Calculated properties

Meep, on r2SCAN with the gap of HSE06 run on Hf4Ni4Ga2SbAs [I-42m, #121] finished: wire-grid extinction ratio at 365 nm = 58.3 dB, wire-grid transmittance at 365 nm = 57 %
Meep, on r2SCAN run on HfTa7Ge8As7Se [Pm] finished: wire-grid extinction ratio at 365 nm = 55.2 dB, wire-grid transmittance at 365 nm = 59 %